Computed values

Within PBEsol, the step running along the [1-11] direction on the (110) facet of RuAl in Pm-3m (unreconstructed, one layer high, from the vicinal (3 2 -1) surface with terraces 6.1 Å wide) (remark: such dipoles came out smaller than the few measured ones) is found to have a step dipole moment per repeat unit (positive when it reduces the work function) of 0.102 D.
Within RPBE on rescaled PBEsol geometries, the type A step (close-packed edge, {100}-type riser) between (111) terraces of Al in Fm-3m (unreconstructed, one layer high, from the vicinal (557) surface with terraces 13.9 Å wide) (remark: such dipoles came out smaller than the few measured ones) is found to have a step dipole moment per repeat unit (positive when it reduces the work function) of -0.074 D.
Within RPBE on rescaled PBEsol geometries, the open step edge parallel to [11-2] between (111) terraces of NiSi2 (fluorite structure, unreconstructed, terrace ending in a whole Si-Ni-Si layer, one layer high, from the vicinal (021) surface with terraces 3.8 Å wide, second lowest-energy edge termination in PBEsol at midway chemical potentials, whose least coordinated atom is Ni with 4 neighbours, with 1 fewer Si atom per period than the crystal and its terraces would have) (remark: rough, as it depends on the slab's thickness; such dipoles came out smaller than the few measured ones) is found to have a step dipole moment per repeat unit (positive when it reduces the work function) of 0.149 D.
Within r2SCAN+rVV10 on rescaled PBEsol geometries, the close-packed B-type step (triangular microfacet) on the N-terminated (111) surface of TiN in Fm-3m (unreconstructed, one layer high, from the vicinal (553) surface with terraces 11.2 Å wide, lowest-energy edge termination in PBEsol at midway chemical potentials, whose least coordinated atom is N with 3 neighbours, with 0.67 fewer N atoms per period than the crystal and its terraces would have) (remark: such dipoles came out smaller than the few measured ones) is found to have a step dipole moment per repeat unit (positive when it reduces the work function) of 1.695 D.
Within PBEsol, the step running along the [1-10] direction on the (110) facet of Cu in Fm-3m (unreconstructed, one layer high, from the vicinal (3 3 -1) surface with terraces 5.3 Å wide) (remark: such dipoles came out smaller than the few measured ones) is found to have a step dipole moment per repeat unit (positive when it reduces the work function) of -0.031 D.
Within RPBE on rescaled PBEsol geometries, the type-B ledge (close-packed, with a triangular microfacet as its riser) on the (111)-oriented surface of Rh in Fm-3m (unreconstructed, one layer high, from the vicinal (331) surface with terraces 5.4 Å wide) (remark: such dipoles came out smaller than the few measured ones) is found to have a step dipole moment per repeat unit (positive when it reduces the work function) of 0.164 D.
Within r2SCAN+rVV10 on rescaled PBEsol geometries, the step running along the [1-10] direction on the (110) facet of WSi2 (C11b structure, unreconstructed, one layer high, from the vicinal (3 3 -2) surface with terraces 11.7 Å wide, third lowest-energy edge termination in PBEsol at midway chemical potentials, whose least coordinated atom is W with 5 neighbours, with 1 fewer Si atom per period than the crystal and its terraces would have) (remark: such dipoles came out smaller than the few measured ones) is found to have a step dipole moment per repeat unit (positive when it reduces the work function) of 0.357 D.
The step along [011] on the Al-ended (100) surface of NiAl in Pm-3m (unreconstructed, one layer high, from the vicinal (3 -1 1) surface with terraces 6.1 Å wide, third lowest-energy edge termination in PBEsol at midway chemical potentials, whose least coordinated atom is Al with 4 neighbours, with 1 more Al atom per period than the crystal and its terraces would have) was studied in PBEsol (remark: such dipoles came out smaller than the few measured ones), where its step dipole moment per repeat unit (positive when it reduces the work function) equals -0.267 D.
The A step (close-packed, with a square microfacet) on the (111) surface of CoSi2 (fluorite structure, unreconstructed, terrace ending in a whole Si-Co-Si layer, one layer high, from the vicinal (223) surface with terraces 15.2 Å wide, lowest-energy edge termination in PBEsol at midway chemical potentials, whose least coordinated atom is Si with 5 neighbours, with 1 more Si atom per period than the crystal and its terraces would have) was studied in RPBE on rescaled PBEsol geometries (remark: such dipoles came out smaller than the few measured ones), where its step dipole moment per repeat unit (positive when it reduces the work function) equals 0.216 D.
The step running along the [1-10] direction on the (110) facet of Ta in Im-3m (unreconstructed, one layer high, from the vicinal (9 9 -2) surface with terraces 14.8 Å wide) was studied in r2SCAN+rVV10 on rescaled PBEsol geometries (remark: such dipoles came out smaller than the few measured ones), where its step dipole moment per repeat unit (positive when it reduces the work function) equals 0.703 D.
Within RPBE on rescaled PBEsol geometries, the step along [-12-10] (that of faces tilted towards (0001)) on the (10-11) surface of Ru in P63/mmc (unreconstructed, terrace ending in a close pair of planes, one layer high, from the vicinal (30-34) surface with terraces 15.6 Å wide, lowest-energy edge termination in PBEsol, whose least coordinated atom is Ru with 7 neighbours) (remark: such dipoles came out smaller than the few measured ones) is found to have a step dipole moment per repeat unit (positive when it reduces the work function) of 0.167 D.
The step running along the [1-10] direction on the (110) facet of Mo in Im-3m (unreconstructed, one layer high, from the vicinal (7 7 -2) surface with terraces 10.9 Å wide) was studied in PBEsol (remark: such dipoles came out smaller than the few measured ones), where its step dipole moment per repeat unit (positive when it reduces the work function) equals 0.362 D.